{"formula": "heavily thallium-doped 4H-SiC (P6_3mc) with 1.56% carbon-site substitution (7.6×10²⁰ cm⁻³)", "case": "periodic array of neutral dopants, site beside 4 Si (hexagonal), at the undoped r2SCAN lattice, site symmetry 3m, no spin-orbit coupling", "xc": "LAK on r2SCAN geometries", "remark": "not checked against measurements; another form is close in energy, and other methods may prefer it", "calculated mean energy of the in-gap dopant band (majority spin, VBM = 0) [eV]": 1.42, "calculated minimum energy E_min of the impurity-derived majority-spin gap states (vs. VBM) [eV]": 1.20, "calculated top of the majority-spin in-gap impurity band relative to the VBM [eV]": 1.70, "occupied fraction of the impurity-derived majority-spin gap states [%]": 100, "weight of the majority-spin in-gap impurity states on the Tl site [%]": 31, "combined contribution of the sites adjacent to the Tl dopant to the spin-majority defect band in the gap [%]": 25}
{"formula": "Ge (Fd-3m) with V on 3.12% of the Ge sites (1.4×10²¹ cm⁻³)", "case": "periodic array of neutral dopants, at the undoped r2SCAN lattice, no spin-orbit coupling, conduction band edge taken at L", "xc": "TASK on r2SCAN geometries", "remark": "not checked against measurements; the valence band edge is ill-defined", "calculated mean energy of the in-gap dopant band (majority spin, VBM = 0) [eV]": 0.78, "calculated minimum energy E_min of the impurity-derived majority-spin gap states (vs. VBM) [eV]": 0.59, "calculated top of the majority-spin in-gap impurity band relative to the VBM [eV]": 1.18, "occupied fraction of the impurity-derived majority-spin gap states [%]": 0.0, "weight of the majority-spin in-gap impurity states on the V site [%]": 54, "combined contribution of the sites adjacent to the V dopant to the spin-majority defect band in the gap [%]": 10}
{"formula": "3C-SiC (F-43m) with Cd on 6.25% of the Si sites (3.0×10²¹ cm⁻³)", "case": "periodic array of neutral dopants, at the undoped r2SCAN lattice, no spin-orbit coupling", "xc": "LAK on r2SCAN geometries", "remark": "not checked against measurements; its carriers are neither clearly free nor bound; the valence band edge is ill-defined", "calculated mean energy of the in-gap dopant band (majority spin, VBM = 0) [eV]": 0.13, "calculated minimum energy E_min of the impurity-derived majority-spin gap states (vs. VBM) [eV]": -0.08, "calculated top of the majority-spin in-gap impurity band relative to the VBM [eV]": 0.35, "occupied fraction of the impurity-derived majority-spin gap states [%]": 100, "weight of the majority-spin in-gap impurity states on the Cd site [%]": 16, "combined contribution of the sites adjacent to the Cd dopant to the spin-majority defect band in the gap [%]": 39}
{"formula": "diamond:Ga (Fd-3m host, 0.781% Ga occupancy of the C sites, 1.4×10²¹ dopants per cm³)", "case": "periodic array of neutral dopants, at the undoped r2SCAN lattice, no spin-orbit coupling", "xc": "r2SCAN", "remark": "not checked against measurements; its carriers are neither clearly free nor bound; the valence band edge is ill-defined", "calculated mean energy of the in-gap dopant band (majority spin, VBM = 0) [eV]": 0.19, "calculated minimum energy E_min of the impurity-derived majority-spin gap states (vs. VBM) [eV]": -0.01, "calculated top of the majority-spin in-gap impurity band relative to the VBM [eV]": 0.48, "occupied fraction of the impurity-derived majority-spin gap states [%]": 91, "weight of the majority-spin in-gap impurity states on the Ga site [%]": 19, "combined contribution of the sites adjacent to the Ga dopant to the spin-majority defect band in the gap [%]": 27}
{"formula": "Ge-doped AlN (P63mc, 6.25% of Al sites substituted, 3.0×10²¹ cm⁻³)", "case": "periodic array of neutral dopants, at the undoped r2SCAN lattice, no spin-orbit coupling", "xc": "HSE06 on r2SCAN geometries", "remark": "not checked against measurements; its carriers are neither clearly free nor bound", "calculated mean energy of the in-gap dopant band (majority spin, VBM = 0) [eV]": 4.89, "calculated minimum energy E_min of the impurity-derived majority-spin gap states (vs. VBM) [eV]": 3.80, "calculated top of the majority-spin in-gap impurity band relative to the VBM [eV]": 5.50, "occupied fraction of the impurity-derived majority-spin gap states [%]": 89, "weight of the majority-spin in-gap impurity states on the Ge site [%]": 37, "combined contribution of the sites adjacent to the Ge dopant to the spin-majority defect band in the gap [%]": 49}
{"formula": "heavily magnesium-doped 4H-SiC (P6_3mc) with 1.56% carbon-site substitution (7.6×10²⁰ cm⁻³)", "case": "periodic array of neutral dopants, site beside 4 Si (hexagonal), at the undoped r2SCAN lattice, site symmetry m, no spin-orbit coupling", "xc": "r2SCAN", "remark": "not checked against measurements; another form is close in energy, and other methods may prefer it", "calculated mean energy of the in-gap dopant band (majority spin, VBM = 0) [eV]": 1.43, "calculated minimum energy E_min of the impurity-derived majority-spin gap states (vs. VBM) [eV]": 1.15, "calculated top of the majority-spin in-gap impurity band relative to the VBM [eV]": 1.68, "occupied fraction of the impurity-derived majority-spin gap states [%]": 100, "weight of the majority-spin in-gap impurity states on the Mg site [%]": 6, "combined contribution of the sites adjacent to the Mg dopant to the spin-majority defect band in the gap [%]": 37}
{"formula": "C-substituted GaAlAs₂ (P-4m2, 6.25% of Al atoms replaced, dopant density 6.8×10²⁰ cm⁻³)", "case": "ordered alloy, periodic array of neutral dopants, at the undoped r2SCAN lattice, no spin-orbit coupling", "xc": "LAK on r2SCAN geometries", "remark": "not checked against measurements", "calculated mean energy of the in-gap dopant band (majority spin, VBM = 0) [eV]": 1.21, "calculated minimum energy E_min of the impurity-derived majority-spin gap states (vs. VBM) [eV]": 0.91, "calculated top of the majority-spin in-gap impurity band relative to the VBM [eV]": 1.31, "occupied fraction of the impurity-derived majority-spin gap states [%]": 98, "weight of the majority-spin in-gap impurity states on the C site [%]": 21, "combined contribution of the sites adjacent to the C dopant to the spin-majority defect band in the gap [%]": 39}
{"formula": "Ge-substituted InAlP₂ (P-4m2, 6.25% of In atoms replaced, dopant density 6.8×10²⁰ cm⁻³)", "case": "ordered alloy, periodic array of neutral dopants, at the undoped r2SCAN lattice, no spin-orbit coupling", "xc": "LAK on r2SCAN geometries", "remark": "not checked against measurements", "calculated mean energy of the in-gap dopant band (majority spin, VBM = 0) [eV]": 1.83, "calculated minimum energy E_min of the impurity-derived majority-spin gap states (vs. VBM) [eV]": 1.70, "calculated top of the majority-spin in-gap impurity band relative to the VBM [eV]": 1.90, "occupied fraction of the impurity-derived majority-spin gap states [%]": 100, "weight of the majority-spin in-gap impurity states on the Ge site [%]": 28, "combined contribution of the sites adjacent to the Ge dopant to the spin-majority defect band in the gap [%]": 44}
{"formula": "3C-SiC (space group F-43m) doped with 1.5×10²¹ cm⁻³ O occupying 3.12% of the Si sites", "case": "periodic array of neutral dopants, at the undoped r2SCAN lattice, site symmetry mm2, no spin-orbit coupling", "xc": "HSE06 on r2SCAN geometries", "remark": "not checked against measurements", "calculated mean energy of the in-gap dopant band (majority spin, VBM = 0) [eV]": 0.45, "calculated minimum energy E_min of the impurity-derived majority-spin gap states (vs. VBM) [eV]": 0.32, "calculated top of the majority-spin in-gap impurity band relative to the VBM [eV]": 0.55, "occupied fraction of the impurity-derived majority-spin gap states [%]": 100, "weight of the majority-spin in-gap impurity states on the O site [%]": 20, "combined contribution of the sites adjacent to the O dopant to the spin-majority defect band in the gap [%]": 44}
{"formula": "Mn-substituted Si₃Ge (P-4m2, 2.08% of Si atoms replaced, dopant density 7.5×10²⁰ cm⁻³)", "case": "ordered alloy, periodic array of neutral dopants, site beside 2 Si and 2 Ge, at the undoped r2SCAN lattice, site symmetry mm2, no spin-orbit coupling", "xc": "TASK on r2SCAN geometries", "remark": "not checked against measurements; another form is close in energy, and other methods may prefer it; its carriers are neither clearly free nor bound; the valence band edge is ill-defined", "calculated mean energy of the in-gap dopant band (majority spin, VBM = 0) [eV]": 0.28, "calculated minimum energy E_min of the impurity-derived majority-spin gap states (vs. VBM) [eV]": 0.09, "calculated top of the majority-spin in-gap impurity band relative to the VBM [eV]": 0.60, "occupied fraction of the impurity-derived majority-spin gap states [%]": 8, "weight of the majority-spin in-gap impurity states on the Mn site [%]": 21, "combined contribution of the sites adjacent to the Mn dopant to the spin-majority defect band in the gap [%]": 29}
{"formula": "S-site-doped 2H-MoS₂ (P63/mmc) with an atomic ratio Cl/(S + Cl) of 1.56% (5.8×10²⁰ cm⁻³)", "case": "bulk layered crystal, periodic array of neutral dopants, at the undoped r2SCAN+rVV10 lattice, site symmetry m, no spin-orbit coupling", "xc": "r2SCAN on r2SCAN+rVV10 geometries", "remark": "not checked against measurements; another form is close in energy, and other methods may prefer it", "calculated mean energy of the in-gap dopant band (majority spin, VBM = 0) [eV]": 0.65, "calculated minimum energy E_min of the impurity-derived majority-spin gap states (vs. VBM) [eV]": 0.60, "calculated top of the majority-spin in-gap impurity band relative to the VBM [eV]": 0.69, "occupied fraction of the impurity-derived majority-spin gap states [%]": 100, "weight of the majority-spin in-gap impurity states on the Cl site [%]": 9, "combined contribution of the sites adjacent to the Cl dopant to the spin-majority defect band in the gap [%]": 62}
{"formula": "rutile GeO₂ (P42/mnm) with a 6.25% Ta fraction on the Ge sublattice (2.2×10²¹ cm⁻³)", "case": "periodic array of neutral dopants, at the undoped r2SCAN lattice, no spin-orbit coupling", "xc": "LAK on r2SCAN geometries", "remark": "not checked against measurements", "calculated mean energy of the in-gap dopant band (majority spin, VBM = 0) [eV]": 3.13, "calculated minimum energy E_min of the impurity-derived majority-spin gap states (vs. VBM) [eV]": 2.99, "calculated top of the majority-spin in-gap impurity band relative to the VBM [eV]": 3.21, "occupied fraction of the impurity-derived majority-spin gap states [%]": 99, "weight of the majority-spin in-gap impurity states on the Ta site [%]": 77, "combined contribution of the sites adjacent to the Ta dopant to the spin-majority defect band in the gap [%]": 4}